First-principles data

cadmium monosulfide (CdS) [P42/mnm], -3.6% [110] uniaxial strain; r2SCAN; static k value: 9; vs measured: unstrained CdS (wurtzite, P63mc): static permittivity 9.12 (one of two values listed)
MgMoAu2 [P4/mmm]; PET-OMAD-S (machine-learned potential) (remark: without LO-TO splitting); highest optical phonon frequency at Γ: 250 cm^-1
RbLiTe [P-6m2]; PBEsol; harmonic mean of the directional hole effective masses: 0.784 mₑ; arithmetic mean of the Voigt and Reuss shear moduli: 12.08 GPa; isotropic Young's modulus in the Voigt–Reuss–Hill (VRH) scheme: 29.83 GPa; c11: 43.06 GPa; c12: 14.45 GPa
Mo2RuAl [P4mm], on the lattice of Mo2RuCu; r2SCAN; density of states within about 0.2 eV of the Fermi energy: 0.712 states/eV per atom; mean magnitude of the group velocity on the Fermi surface: 3.479 10⁵ m/s; unscreened plasma energy averaged over polarisation directions: 4.567 eV; ω_p (basal plane): 4.583 eV; Drude plasma energy ħω_p along the c axis: 4.534 eV; product of resistivity and electron mean free path, averaged over directions: 10.62 10⁻¹⁶ Ω m²
Fr2RbK3H6 [Cm]; r2SCAN; cell volume per atom: 27 Å3/atom
Ni2Ir [P-6m2]; PBEsol; density ρ: 14.36 g cm⁻³; mean NN distance: 2.496 angstrom; lattice constant a: 2.618 angstrom; length of lattice vector c: 12.06 angstrom; Ni-site bond length averaged over the 12 nearest neighbours: 2.558 angstrom
AlGaAsSb [R3m]; r2SCAN; cell volume per atom: 26 Å3/atom
Pd5Zn2Cu [I4/mmm], lattice fixed to that of Pd5Au2Cu; r2SCAN; mean NN distance: 2.758 angstrom; Zn-site bond length averaged over the 12 nearest neighbours: 2.780 angstrom